Calculated properties

compound  functional  remark  result
reaction TiI4* + SiCl3* → TiI3* + SiCl3I* on Si-terminated C49-TiSi2(021) (axes a < c < b)  rev-vdW-DF2  close to its periodic image, so may depend on the cell's size; further bonds break past the saddle  Ti-I separation at the saddle point for the dissociating bond 3.08 Å; dTS(I-Si), forming bond 2.66 Å; ν‡ (magnitude of the imaginary frequency, fixed slab) 68 cm-1; q_Bader(ads) at the TS -0.75 e; ΔE_ZPE‡ for the forward reaction -0.03 eV
the reaction TiI* → Ti* + I* on Al-terminated Al3Ti(110)  rev-vdW-DF2  -  Ti-I separation at the saddle point for the dissociating bond 4.96 Å; ν‡ (magnitude of the imaginary frequency, fixed slab) 17 cm-1; q_Bader(ads) at the TS -0.15 e; ΔE_ZPE‡ for the forward reaction -0.01 eV
breakdown of Ti(HI)NI2 already adsorbed on N/Ti-terminated TiN(100) into TiNI2* and HI*  rev-vdW-DF2  -  Ti-I separation at the saddle point for the dissociating bond 3.52 Å; ν‡ (magnitude of the imaginary frequency, fixed slab) 22 cm-1; q_Bader(ads) at the TS -0.77 e; ΔE_ZPE‡ for the forward reaction -0.01 eV
elementary step TiI3* → TiI2* + I* on the Al-terminated (110) surface of γ-TiAl  rev-vdW-DF2  -  Ti-I separation at the saddle point for the dissociating bond 4.63 Å; ν‡ (magnitude of the imaginary frequency, fixed slab) 14 cm-1; q_Bader(ads) at the TS -0.96 e; ΔE_ZPE‡ for the forward reaction 0.00 eV